Computed values

| Crystal | Space group | Case | Theory | Remark | Result | observed |
|---|---|---|---|---|---|---|
| bixbyite diindium trioxide | Ia-3, no. 206 | Cu at an interstitial site (Cu_i) | a hydrogen-like model (on r2SCAN's band mass) | a hydrogen-like estimate | DD-RSH-CAM donor ionization energy 0.03 eV | - |
| Fe4RhAl2 | R-3m, no. 166 | (01-15) surface | r²SCAN | - | surface energy σ 2.21 J/m2 | - |
| AlSiS | R-3m, no. 166 | - | HSE06 | - | calculated energy band gap 1.55 eV | - |
| LaIn3I6 | P2_1/c, no. 14 | - | r2SCAN+rVV10 | - | net spin moment 0.00 Bohr magnetons per atom | - |
| antimony mononitride (SbN) | Pnma, no. 62 | spin-unpolarized | r2SCAN+rVV10 | - | mass density 5.96 g cm⁻³; cohesive energy Ec 3.49 eV atom⁻¹ | - |
| SrLa2Ta2N6 | I4/mmm, no. 139 | - | r²SCAN | - | volume 15.4 Å^3/atom | - |
| pseudowollastonite-type strontium metasilicate | - | P at an interstitial site (P_i) | the study of a defect (r2SCAN, against HSE06's band edges) | - | defect formation energy E_f (EF at midgap, most favorable chemical potentials) 3.85 eV; midgap interstitial formation energy E_form relative to the elemental phase 3.85 eV | - |
| Sr26ScO27 | Fm-3m, no. 225 | - | r2SCAN0 | - | volume 16.6 Å^3/atom | - |
| magnesium dimolybdate (MgMo2O7) | P2_1/c, no. 14 | - | r²SCAN | - | bulk modulus B0 32 GPa | - |
| Sc2NiSi | P2_1/m, no. 11 | - | r2SCAN+rVV10 | - | bulk modulus B0 103 GPa | - |
| Zr5Sb3S | P6_3/mcm, no. 193 | - | r²SCAN | - | calculated energy band gap 0.00 eV | - |
| CaMg3(CO3)4 | R32 | - | r²SCAN | - | bulk modulus B0 110 GPa | - |
| Ag2CdSiSe2S2 | C2, no. 5 | - | r2SCAN+rVV10 | - | G-modulus 15 GPa; Young modulus 40 GPa | - |
| VMnFe4Si2 | R-3m, no. 166 | - | r²SCAN | - | net spin moment 0.50 Bohr magnetons per atom | - |
| CdAlSbTe | R3m, no. 160 | - | r2SCANh | - | volume 31.8 Å^3/atom | - |
| Fe3Ir | Fm-3m, no. 225 | (110) surface | RPBE | - | ΔE_H (RPBE) -0.52 eV; ΔE_CO* (RPBE) -1.462 eV; relative adsorption energy Ead(H) − Ead(CO) at the RPBE level 0.94 eV | - |
| La6BiSe3 | P2_1/m, no. 11 | - | HSE06 | - | calculated energy band gap 0.00 eV | - |
| CaIrCu | Imma, no. 74 | (011) surface | r²SCAN | - | surface energy σ 1.46 J/m2 | - |
| HfVGe | P4/nmm | - | r2SCAN+rVV10 | the magnetic order is undecided | site magnetic moment (max.) 0.60 μ_B; μ0M 0.00 T; modulus of the electron spin polarization P(EF) 0.00 %; energy of the lowest non-ferromagnetic order relative to the ferromagnetic state -2 meV per magnetic atom | - |
| calcite-type indium(III) borate | R-3c, no. 167 | - | G₀W₀@r2SCAN | - | offset of the lowest direct bandgap above the fundamental bandgap in one-shot GW before excitonic corrections 0.49 eV | - |
| Ca2CoMoO6 | P2_1/c, no. 14 | ion: Cu, by: interstitial, directions: 1 | a search for hops corrected in HSE06 (with a learned potential, which alone relaxed some or all structures) | - | HSE06-calculated migration energy Em of Cu_i along the easiest route 0.467 eV | - |
| RbTb2Ag3Te5 | Cmcm, no. 63 | - | r2SCAN+rVV10 | - | bulk modulus B0 37 GPa | - |
| Tl3SbS3 | R3m, no. 160 | - | HSE06 | - | calculated energy band gap 1.94 eV | band gap 1.48 eV (direct) |
| BaCa2In6O12 | P-6, no. 174 | - | an optimally tuned hybrid (PBE-based) | - | tuned short-range exact-exchange mixing parameter 23.5 %; spread of the Wannier function used for tuning 1.39 Å² | - |